{"formula": "amorphous Ga-Zn oxide (Ga:Zn = 1:1)", "case": "O atom (bonded to 1 Ga and 2 Zn; 3.86 Å from the defect) at interstitial H (charge +1; as a hydroxyl; nearest metals Ga at 2.3 Å, Zn at 2.4 Å, Zn at 2.5 Å, Ga at 2.7 Å and Ga at 2.8 Å)", "xc": "LAK on r2SCAN geometries", "remark": "such values missed their lab check; a learned potential made the glass", "¹⁷O quadrupole coupling constant (C_Q) [MHz]": 4.53}
{"formula": "amorphous CaMgSi2O6", "case": "reaction Ca-O + H2 → Ca-H + H-O of one molecule with one Ca-O bond, at one 2.45 Å bond picked for a low product, with the attacked Ca bonded to 5 O, and the leaving O to 1 Si, 1 Mg and 1 Ca at angles of 98° and 137° to the bond", "xc": "PBE0-D3(BJ) on r2SCAN+rVV10 geometries", "remark": "the same calculation in r2SCAN+rVV10 missed its lab check on reaction energies; a learned potential made the glass; other bonds change too; the search is unsure in glasses with a metal", "reaction energy relative to the gas-phase molecule and the pristine glass (negative = exothermic) [eV]": 0.67}
{"formula": "[Mo(C6H4O2)(H2O)4]+ in aqueous media", "case": "octahedral, quartet, ligand bound by 2 phenolic O; ligand, in any protonation state: catecholate", "xc": "ωB97M-V/SMD//B3LYP-D4 with no outer waters", "remark": "a structure keeps a stray imaginary mode", "Mo partial atomic charge (IAO) [e]": 1.48, "q(catecholate), IAO [e]": -1.22, "IAO group charge averaged over the water ligands [e]": 0.19, "most positive IAO partial charge among the hydrogen atoms [e]": 0.444, "electron spin population at the molybdenum centre": 2.81}
{"formula": "(101) face of α-cristobalite (SiO2) bearing 4.9 single silanols (≡Si–OH) per square nanometre", "case": "reaction O-H* + O-SiH2(NEt2)* → (O)2SiH2* + HNEt2 (later ligand exchange; following O-H* + SiH2(NEt2)2 → O-SiH2(NEt2)* + HNEt2; the grafted Si is bonded to one O of the surface), periodic cell with a 1.63 nm² cross section", "xc": "r2SCAN+rVV10", "vacuum-referenced highest occupied level of the unreacted slab [eV]": -6.23, "pre-reaction slab LUMO (vs. vacuum) [eV]": -1.05, "E_HOMO − E_vac of the slab after the reaction step with any gaseous product removed [eV]": -8.03, "position of the reacted slab's lowest empty electronic state relative to E_vac after release of any product gas [eV]": -1.47}
{"formula": "diamond cubic Si", "sg": "Fd-3m", "case": "defect pair of indium on a lattice site and tellurium on a lattice site, charge 0, spin 1/2, about C3v symmetry, nucleus: Te with 3 Si at 2.60 to 2.61 Å and 1 In at 2.85 Å, part of the defect, 2.6 Å from the atom with the most spin", "xc": "DD-PBE0 on HSE06 geometries", "remark": "the cell is far too small for this state", "Voronoi atomic spin population ρ [electrons]": 0.026}
{"formula": "monoclinic HfO2", "case": "defect pair of an indium atom occupying a hafnium lattice site and a hydrogen interstitial, -1 charge state, S = 1/2, symmetry close to C1", "xc": "PBEsol on HSE06 geometries", "remark": "this charge is never the stable one", "total hydrogen spin population [electrons]": 0.01, "total hafnium spin population [electrons]": 0.62, "total indium spin population [electrons]": 0.00, "total oxygen spin population [electrons]": 0.36}
{"formula": "TiN(111), with a full layer of O in the places of the next N, and H on one O in three", "case": "Cl atom (in Cl3Ti; bonded to Ti; one of 3 alike) of the adsorbed product of the step O-H* + TiCl4 → O-TiCl3* + HCl, coverage 1.08 per nm²", "xc": "RPBE ΔSCF on r2SCAN+rVV10 geometries", "remark": "its lab check passed, but had no case like this; an idealized termination; the product may have lower forms", "EB(Cl 2p3/2) (EF = 0, calibrated to one experimental line) [eV]": 197.93}
{"formula": "the reaction CH2* → CH* + H* on Al-terminated NiAl(100)", "xc": "RPBE//rev-vdW-DF2", "remark": "not checked against measurements", "surface reaction energy ΔE, each adsorbate in its own cell [eV]": 0.07}
{"formula": "an extra Ga atom in amorphous Al3O3N", "case": "mean over cells' lowest sites", "xc": "DD-PBE0 on r2SCAN geometries", "remark": "not checked against measurements; a learned potential made the glass", "transition level (+3/+1) above Ev [eV]": 2.92}
{"formula": "the reaction AlH(CH3)2* → AlH(CH3)* + CH3* on Al/Ir-terminated IrAl(110) precovered with 9.8 F per nm²", "case": "1.02 nm² cell", "xc": "optB88-vdW//rev-vdW-DF2", "remark": "the same calculation in rev-vdW-DF2 missed its lab check on clean surfaces' barriers; the surface itself rearranges; the layer rearranges into a higher form than its reference, and a lower one may exist; an adsorbed state may be short-lived; the layer has a lower arrangement that the search missed; the saddle has no imaginary mode on a rigid slab; the search may have missed a lower arrangement of the layer; may include a further rebuilding of the surface", "Ea,rev (from separately adsorbed products) [eV]": 0.68}
{"formula": "bare Ir(111) surface", "case": "ordered monolayer of the sulfonic acid C4H10O3S (R-SO3H → RSO3* + ½ H2, R = butyl), areal density 3.93 nm⁻², 1-molecule supercell", "xc": "optB88-vdW on rev-vdW-DF2 geometries", "remark": "not checked against measurements; a thicker slab probably binds a little more strongly", "ΔE_rxn per molecule (vs uncoated surface + gas, negative if favourable) [eV]": -1.41}
{"formula": "CH3CH2I* dissociation to CH2CH2I* + H* on CO/Ru(0001) with 9.8 CO species/nm²", "case": "simulation cell of 1.02 nm² in the surface plane", "xc": "optB88-vdW//rev-vdW-DF2", "remark": "not checked against measurements; an adsorbed state may be short-lived", "surface reaction energy ΔE, each adsorbate in its own cell [eV]": 0.85}
{"formula": "bare AlN(10-10)", "case": "ordered monolayer of the thiol C2H6S (R-SH → RS* + H*, R = ethyl, H* on a surface anion), 3.24 molecules per nm², 1 per cell", "xc": "BEEF-vdW on rev-vdW-DF2 geometries", "remark": "this kind of calculation missed its lab check; such changes were mostly too negative", "ΔWF upon coating (vacuum-level offset, band bending not included) [eV]": -0.78}
{"formula": "MoP", "sg": "P-6m2", "case": "beryllium atom occupying a molybdenum lattice site", "xc": "RPBE on r2SCAN geometries", "remark": "not checked against measurements", "Be impurity formation energy, referenced to bulk Be and bulk Mo [eV]": 2.55}
{"formula": "Al(N(CH3)2)2Br* ⟶ Al(N(CH3)2)2* + Br* over Al-terminated D023-ZrAl3(110)", "xc": "harmonic transition-state theory on optB88-vdW//rev-vdW-DF2", "remark": "the same calculation in rev-vdW-DF2 missed its lab check on barriers", "log₁₀ of the forward rate constant kf (s⁻¹) at 200 °C": 10.5, "log₁₀ of the forward rate constant kf (s⁻¹) at 300 °C": 10.9, "log₁₀ of the forward rate constant kf (s⁻¹) at 400 °C": 11.2, "base-10 logarithm of the per-site reverse rate constant in s⁻¹ at 300 °C and unit coverages": 10.4, "log10 of the reaction probability per gas-surface collision at 300 °C": 0.0}
{"formula": "InGaZnO4", "sg": "P2/m", "case": "technetium atom occupying a gallium lattice site, Ga and Zn ordered in rows, charge 0, spin 2, about Cs symmetry, nucleus: Zn with 4 O at 1.97 to 2.03 Å, 3.14 Å from the atom with the most spin, mean of 2 alike", "xc": "hybrid DFT (HSE06)", "remark": "the isotropic part lacks core polarization", "⁶⁷Zn isotropic hyperfine interaction A_iso [MHz]": 2.52, "⁶⁷Zn dipolar hyperfine coupling T (A∥ = a_iso + 2T) [MHz]": 0.16}